Calculated properties

We ran r²SCAN on HfZrCSb in P6_3mc and found that its states at the Fermi level per eV per atom of its element (Hf 5d) is 0.49, its states at the Fermi level per eV per atom of its element (Zr 4d) is 0.60, its states at the Fermi level per eV per atom of its element (C 2p) is 0.095, its states at the Fermi level per eV per atom of its element (Sb 5s) is 0.024 and its states at the Fermi level per eV per atom of its element (Sb 5p) is 0.57.